Simulation summary

Task: estimate the WC result for a (100) slab of Nb2AsP (space group Imm2, no. 44) (film thickness 5.1 Å) (remark: doubtful: it includes the strain energy of another functional's geometry).
Answer: surface energy per unit area 2.66 J m-2

Task: estimate the DFT (PBE) result for a (001) slab of tantalum disilicide (space group I4/mmm, no. 139) (film thickness 12.2 Å) (remark: doubtful: it includes the strain energy of another functional's geometry).
Answer: surface energy per unit area 1.95 J m-2

Task: estimate the DFT (PBEsol) result for a (001) slab of rock-salt hafnium carbide (space group Fm-3m, no. 225) (film thickness 4.6 Å).
Answer: surface energy per unit area 2.09 J m-2
When HfC (phase not stated) is measured, the mean surface energy is 1.825 J/m² (1773 K, multiphase equilibrium).

Task: estimate the MEAM (force field) result for the (100) surface of FeCoNi (space group I4mm) (3.7 Å film).
Answer: surface energy per unit area 2.17 J m-2

Task: estimate the DFT (PBE) result for a (110) slab of rock-salt sodium bromide (film thickness 10.5 Å) (remark: doubtful: it includes the strain energy of another functional's geometry).
Answer: surface energy per unit area 0.26 J m-2
Experiment gives NaBr (Fm-3m) a surface energy of 0.178 J/m² ((001) face, extrapolated to 0 K, cleavage or contact angle).

Task: estimate the DFT (PBE) result for a (010) slab of InGa2Sb3 (space group Imm2, no. 44) (film thickness 6.7 Å).
Answer: surface energy per unit area 0.44 J m-2

Task: estimate the WC result for a (001) slab of WMo2 (space group Fmmm, no. 69) (film thickness 20.0 Å) (remark: doubtful: it includes the strain energy of another functional's geometry).
Answer: surface energy per unit area 3.10 J m-2

Task: estimate the DFT (PBE) result for a (0001) slab of ilmenite-type zinc metatitanate (film thickness 14.1 Å).
Answer: surface energy per unit area 0.48 J m-2

Task: estimate the DFT (PBEsol) result for a (010) slab of AgCu2Sn (space group P21/m, no. 11) (film thickness 9.0 Å) (remark: doubtful: it includes the strain energy of another functional's geometry).
Answer: surface energy per unit area 0.98 J m-2

Q: What does DFT (PBE) give for a (001) slab of rutile chromium dioxide (space group P42/mnm, no. 136) (film thickness 5.8 Å)?
A: The surface energy per unit area is 1.11 J m-2.

Q: What does MACE-MPA-0 (machine-learned potential) give for a (11-20) slab of rhombohedral perovskite LaCuO3 (film thickness 5.5 Å)?
A: The surface energy per unit area is 0.66 J m-2.

Task: estimate the PET-OMAD-S (machine-learned potential) result for the (001) surface of SrAg2Hg (space group Cmcm) (7.5 Å film).
Answer: surface energy per unit area 0.74 J m-2

Q: What does PET-MAD-S 1.6 (machine-learned potential) give for the (001) surface of SrCrO4 (space group P21/c) (6.9 Å film)?
A: The surface energy per unit area is 0.37 J m-2.

Q: What does PET-OMAD-S (machine-learned potential) give for a (100) slab of niobium arsenide (space group I41md, no. 109) (film thickness 6.9 Å)?
A: The surface energy per unit area is 2.30 J m-2.

Q: What does DFT (PBE) give for a (001) slab of rock-salt potassium chloride (space group Fm-3m, no. 225) (film thickness 15.6 Å) (remark: doubtful: it includes the strain energy of another functional's geometry)?
A: The surface energy per unit area is 0.10 J m-2.
Experiment gives the (001) surface of KCl (Fm-3m) a surface energy of 0.11 J/m² (single crystal, (001) face, 298 K, in air, cleavage).

Task: estimate the r2SCAN+rVV10 result for the (010) surface of W6C5 (space group C2/m) (9.1 Å film) (remark: doubtful: it includes the strain energy of another functional's geometry).
Answer: surface energy per unit area 3.23 J m-2